First-principles data

[harmonic transition-state theory on r²SCAN+rVV10//rev-vdW-DF2] the reaction cyclo[C(C(CH3)2)CH(O)CHC(CH2)CHCH]* → cyclo[C(C(CH2)(CH3))CH(O)CHC(CH2)CHCH]* + H* on Ru(0001) (remark: the same calculation in rev-vdW-DF2 missed its lab check on barriers): log10 of the forward rate constant in s⁻¹ (200 °C) = 13.0, log10 of the forward rate constant in s⁻¹ (300 °C) = 13.1, log10 of the forward rate constant in s⁻¹ (400 °C) = 13.1, log10 of the backward rate constant in s⁻¹ (300 °C, per site at unit coverages) = 4.6
[harmonic transition-state theory on r²SCAN+rVV10//rev-vdW-DF2] dissociation of adsorbed CO into C and O adatoms on Mo(110) with 8.9 preadsorbed C atoms per nm², A = 1.12 nm² (remark: the same calculation in rev-vdW-DF2 missed its lab check on clean surfaces' barriers; the surface itself rearranges; the layer rearranges into a higher form than its reference, and a lower one may exist; the layer has a lower arrangement that the search missed; may include a further rebuilding of the surface): log10 of the forward rate constant in s⁻¹ (200 °C) = 4.6, log10 of the forward rate constant in s⁻¹ (300 °C) = 6.0, log10 of the forward rate constant in s⁻¹ (400 °C) = 7.1, log10 of the backward rate constant in s⁻¹ (300 °C, per site at unit coverages) = -9.4
[harmonic transition-state theory on RPBE//rev-vdW-DF2] the reaction Ir(MeCp)(cod)* → Ir(cod)* + (MeCp)* on Ir(111), cod: 1,5-cyclooctadiene (remark: the saddle is mainly another motion than the bond's breaking; the reactant is unbound in this method, so this means little): log10 of the forward rate constant in s⁻¹ (200 °C) = 0.6, log10 of the forward rate constant in s⁻¹ (300 °C) = 2.8, log10 of the forward rate constant in s⁻¹ (400 °C) = 4.4
[harmonic transition-state theory on rev-vdW-DF2] reaction Rh(hfac)(CO)2* + O* → Rh(hfac)(CO)* + CO2* on Rh(211), hfac: hexafluoroacetylacetonate (remark: this method missed its lab check on barriers; the saddle is only one stage's, and another may be higher; DFT didn't follow the whole path): log10 of the forward rate constant in s⁻¹ (200 °C, per site at unit coverages) = -2.7, log10 of the forward rate constant in s⁻¹ (300 °C, per site at unit coverages) = -0.1, log10 of the forward rate constant in s⁻¹ (400 °C, per site at unit coverages) = 1.8, log10 of the backward rate constant in s⁻¹ (300 °C, per site at unit coverages) = 2.1